baddeleyite-type HfO2, tin replacing hafnium, charge +1, spin 1/2, about C1 symmetry, nucleus: Hf with 7 O at 2.03 to 2.21 Å, 2.17 Å from the atom with the most spin by PBEsol on HSE06 geometries (remark: the isotropic part lacks core polarization) => ¹⁷⁷Hf Fermi contact hyperfine interaction -10.4 MHz, axial part (A∥ − A_iso)/2 of the ¹⁷⁷Hf hyperfine tensor -0.31 MHz